Simulation summary

Crystal  Symmetry  Theory  Curie temperature excluding 4f moments [K]  TMF (4f moments excluded) [K]  Curie–Weiss temperature excluding 4f moments [K]  Total magnon bandwidth W_mag [meV]  Dsw [meV Å²]  Exchange stiffness A [pJ/m]
ErCrO4  I4122  r²SCAN+U  47  67  67  66  100  0.52